Computed values

r2SCAN+rVV10 gives NpSe2I12 (R-3m) an absolute local spin moment on Np including SOC of 3.02 μ_B and a total spin mag. moment incl. SO coupling of 2.91 μB per formula unit.
r2SCAN+U+rVV10 gives Sn2TiRbCl8 (P-1, #2) an absolute local spin moment on Ti including SOC of 0.81 μ_B and a total spin mag. moment incl. SO coupling of 1.00 μB per formula unit.
DFT-r2SCAN gives ZnIrCoGe (F-43m, #216) an absolute local spin moment on Co including SOC of 1.29 μ_B.
r2SCAN+rVV10 gives NpUBa2S6 (P2_1/c, #14) an absolute local spin moment on U including SOC of 1.29 μ_B, an absolute local spin moment on Np including SOC of 3.27 μ_B and a total spin mag. moment incl. SO coupling of 4.77 μB per formula unit.
DFT-r2SCAN predicts that CoIr (Pmmn) has an absolute local spin moment on Co including SOC of 1.95 μ_B and an absolute local spin moment on Ir including SOC of 0.33 μ_B.
DFT-r2SCAN gives SnIrNi2 (P4/mmm, #123) an absolute local spin moment on Ni including SOC of 0.45 μ_B and a total spin mag. moment incl. SO coupling of 0.90 μB per formula unit.
DFT-r2SCAN predicts that Ni14CoTa (Amm2, #38) has an absolute local spin moment on Ta including SOC of 0.17 μ_B, an absolute local spin moment on Co including SOC of 1.55 μ_B and a total spin mag. moment incl. SO coupling of 9.60 μB per formula unit.
r2SCAN+rVV10 gives ScMn2Tl3Te6 (C2/m, #12) an absolute local spin moment on Mn including SOC of 4.23 μ_B and a total spin mag. moment incl. SO coupling of 8.36 μB per formula unit.
DFT-r2SCAN predicts that Hf2FeCo2 (Immm) has an absolute local spin moment on Fe including SOC of 2.73 μ_B and an absolute local spin moment on Co including SOC of 1.09 μ_B.
r2SCAN+U gives CsBa2NpI8 (P2/m) an absolute local spin moment on Np including SOC of 3.74 μ_B and a total spin mag. moment incl. SO coupling of 3.89 μB per formula unit.
DFT-r2SCAN predicts that AuCo4Ta (F-43m, #216) has an absolute local spin moment on Ta including SOC of 0.47 μ_B, an absolute local spin moment on Co including SOC of 1.78 μ_B and a total spin mag. moment incl. SO coupling of 6.05 μB per formula unit.
DFT-r2SCAN predicts that Pt12FeTi3 (P4/mmm, #123) has an absolute local spin moment on Fe including SOC of 3.63 μ_B.
r2SCAN+rVV10 predicts that AmCs2Cl8 (C2/m, #12) has an absolute local spin moment on Am including SOC of 4.86 μ_B.
DFT-r2SCAN gives Hf2Cr3Co (C2/m) an absolute local spin moment on Hf including SOC of 0.18 μ_B, an absolute local spin moment on Cr including SOC of 2.14 μ_B, an absolute local spin moment on Co including SOC of 1.11 μ_B and a total spin mag. moment incl. SO coupling of 2.64 μB per formula unit.
r2SCAN+rVV10 gives Eu2SeAt2 (R-3m, #166) an absolute local spin moment on Eu including SOC of 6.85 μ_B and a total spin mag. moment incl. SO coupling of 13.97 μB per formula unit.
DFT-r2SCAN predicts that K5TeO6 (C2/m) has an absolute local spin moment on O including SOC of 0.15 μ_B and a total spin mag. moment incl. SO coupling of 1.00 μB per formula unit.